At the r2SCAN level, F on O's site next to interstitial H in cubic Sc2O3 in Ia-3 (charge 0, atom: Sc with 1 H at 1.97 Å, 5 O at 2.05 to 2.20 Å and 1 F at 2.47 Å, 2.0 Å from the defect) shows a QTAIM atomic charge of Sc in the ground state of 2.03 e and a change in Sc Bader charge relative to the perfect crystal of -0.04 e.
At the transition-state theory with Eckart tunneling on ωB97M-V//ωB97X-D3(BJ) level, the gas-phase ligand exchange BBr3 + SiH2Cl2 → BBr2Cl + SiH2BrCl (remark: not checked against measurements) shows a log10 k at 100 °C (high-pressure limit, k in cm³ molecule⁻¹ s⁻¹) of -30.1, a log10 k at 200 °C (high-pressure limit, k in cm³ molecule⁻¹ s⁻¹) of -26.8, a log10 k at 300 °C (high-pressure limit, k in cm³ molecule⁻¹ s⁻¹) of -24.7 and a log10 k at 400 °C (high-pressure limit, k in cm³ molecule⁻¹ s⁻¹) of -23.2.
According to CCSD(T)//PBE0-D3(BJ), the gas-phase reaction Rh(EtCp)(cod) + NH3 → Rh(NH2)(cod) + EtCpH (cod: 1,5-cyclooctadiene) (remark: not checked against measurements; the saddle lies below the separated products; the barrier from the reactants' complex may be much higher) has a one-step activation enthalpy at 298 K relative to the separated reactants of 156.1 kJ mol⁻¹.
At the harmonic transition-state theory on rev-vdW-DF2 level, H₂* → 2 H* on Cu(111) (remark: this method missed its lab check on barriers) shows a log10 of the forward rate constant in s⁻¹ at 200 °C of 4.8, a log10 of the forward rate constant in s⁻¹ at 300 °C of 5.6, a log10 of the forward rate constant in s⁻¹ at 400 °C of 6.2, a log10 of the reverse rate coefficient in s⁻¹ per surface site at 300 °C, for unit coverages of the reacting species of 6.2 and a log10 of the reaction probability per gas-surface collision at 300 °C of -5.5.
According to RPBE//rev-vdW-DF2, the reaction Ti(N(CH3)2)2(CH3)Cl* + H* → Ti(N(CH3)2)2Cl* + CH4* on Al-terminated Al3Ti(110) (remark: this method puts whole depositions too far uphill) has a ΔE_rxn (species adsorbed separately) of -1.21 eV.
At the r2SCAN+rVV10//rev-vdW-DF2 level, the surface reaction SiCl₂N(CH₃)₂_ads → N(CH₃)₂_ads + SiCl₂_ads on NbSi₂(101̄2), Si termination (remark: not checked against measurements) shows a ΔE_rxn (species adsorbed separately) of 0.22 eV.
According to HSE06, C on Si's site next to interstitial H in diamond cubic Si in Fd-3m (in its lowest form at each charge) (remark: a charge isn't stable at this strain) has a change in defect formation energy at -2% biaxial strain in the (001) plane, most favorable orientation, charge state -1, Fermi level at the VBM of -326 meV and a change in defect formation energy at +2% biaxial strain in the (001) plane, most favorable orientation, charge state -1, Fermi level at the VBM of -21 meV.
At the r2SCAN on PBEsol geometries level, vanadium replacing molybdenum at the pure screw (1/2)⟨111⟩ dislocation in Mo in Im3̄m (b = 1/2⟨111⟩, line direction ⟨111⟩, defect spacing of 8.1 Å along the line) (remark: this method missed its lab check in other metals; only the best place tried, as it's hardly bound or is repelled) shows a dislocation binding energy Eb (Eb > 0 means attraction) of 0.04 eV.
At the r2SCAN level, an In atom (neighbours O at 2.13, 2.15, 2.16, 2.18, 2.19 and 2.50 Å; nearest metal Zn at 2.98 Å; 4.76 Å from the defect) at an O vacancy (charge +1; the missing O was bonded to 1 In and 2 Zn; nearest metals Zn at 1.7 Å, In at 1.9 Å, Zn at 2.3 Å, In at 3.3 Å and Zn at 3.3 Å) in amorphous InGaZnO4 (cooled at 270 K/ps) (remark: not checked against measurements; a learned potential made the glass; it may ionize in a larger cell; this method's Ga and In couplings were 30 to 70% too small in two measured radicals; the isotropic part lacks core polarization; this form is never the stable one in HSE06) shows an A_iso(¹¹⁵In) of 139 MHz, a ¹¹⁵In hyperfine coupling tensor principal component (smallest in magnitude) of 137 MHz, a ¹¹⁵In hyperfine coupling tensor principal component (intermediate in magnitude) of 137 MHz and a largest-magnitude eigenvalue of the In-115 hyperfine matrix of 144 MHz.
At the PBE0-D3(BJ)//ωB97X-D3(BJ) level, the gas-phase dissociative ionization e⁻ + VO(OH) → V(OH) + O⁺ + 2 e⁻ (remark: not checked against measurements) shows a 0 K thermochemical limit for the reaction of 19.97 eV.
At the detailed balance with unit sticking on r2SCAN+rVV10//rev-vdW-DF2 level, SiH3N(C(CH3)(NCH3))(CH3) adsorbed on Ni/Si-terminated NiSi(111) (remark: the same calculation in rev-vdW-DF2 missed its lab check on binding energies; some starts fell apart, so it may be short-lived) shows a common logarithm of the desorption rate coefficient k_des in s⁻¹ at 200 °C of -7.2, a common logarithm of the desorption rate coefficient k_des in s⁻¹ at 300 °C of -2.2 and a common logarithm of the desorption rate coefficient k_des in s⁻¹ at 400 °C of 1.3.
At the harmonic transition-state theory on rev-vdW-DF2 level, the fragmentation Ta(NH₂)F₂(a) → TaF₂(a) + NH₂(a) on (101̄1)-oriented ε-TaN with nitrogen termination (remark: this method missed its lab check on barriers) shows a log10 of the forward rate constant in s⁻¹ at 200 °C of 6.9, a log10 of the forward rate constant in s⁻¹ at 300 °C of 8.0, a log10 of the forward rate constant in s⁻¹ at 400 °C of 8.7 and a log10 of the reverse rate coefficient in s⁻¹ per surface site at 300 °C, for unit coverages of the reacting species of 5.6.